DFT results

We ran HISS on V_O defect in the interface region of a-Al2O3 on a-InGa3Zn2O8 (z = 1.6 Å into a-InGa3Zn2O8 (z = 0 at interface 2), bonding neighbors: 1 Ga, 2 Zn) (remark: one site in one model; one charge is only metastable; includes a wider rearrangement of the stack; a lower structure may be missing; the same calculation in HSE06 missed its lab check) and found that its (+2/+1) charge transition level above the a-InGa3Zn2O8 VBM is 5.52 eV.
When an O vacancy near the interface of amorphous HfO2 on amorphous InGa3Zn2O8 (1.4 Å into the amorphous InGa3Zn2O8 from interface 1, at a site bonded to 2 Ga + 1 Hf) is calculated with DFT (r2SCAN) (remark: one site in one model; one charge is only metastable; includes a wider rearrangement of the stack; not converged with the cell's size; a lower structure may be missing; the same calculation in HSE06 missed its lab check), the (+2/+1) charge transition level above the a-InGa3Zn2O8 VBM is 3.26 eV.